Formula; Symmetry; Theory; CIE 1976 lightness; a* value; b* (CIELAB color); CIELAB chroma C*
Mg4Zn3; P63/m; r2SCAN; 94; 0.00; -1; 1
YRh8P2; C2/m; r2SCAN; 85; -1; 4; 4
TlSb; C2/m; r²SCAN+rVV10; 81; -1; -2; 2
orthorhombic Zn2RuSc3; Cmmm; r2SCAN; 76; -2; 2; 2
hexagonal CuEuSb; P63/mmc; r2SCAN; 76; -5; 5; 7
monoclinic Al3Mg3Sc2; Pm; r2SCAN; 80; 1; 2; 2
BiGe4Te5; Immm; r²SCAN+rVV10; 92; 0.00; -2; 2
hexagonal ZnAu2; P63/mmc; r2SCAN; 89; 2; 16; 16
L10 silver antimony telluride; -; r²SCAN+rVV10; 92; -4; 16; 16
tetragonal Ag2MgSc; P4/mmm; r2SCAN; 78; -2; 5; 5
tetragonal SnZrSc2N; P4/mmm; r2SCAN; 70; 12; 5; 13
trigonal ZnNi10P3; P-3m1; r2SCAN; 78; 1; 7; 7